Calculated properties

| Compound | Case | Theory | Hole mass (harmonic mean over directions) [m_e] | Energy relative to the unstrained cell [meV/atom] | Mean in-plane stress, positive in tension [GPa] |
|---|---|---|---|---|---|
| K2NiF4-type Ca2GeO4 | -1.5% biaxial strain in the (001) plane | r²SCAN | 1.282 | 5.133 | -4.409 |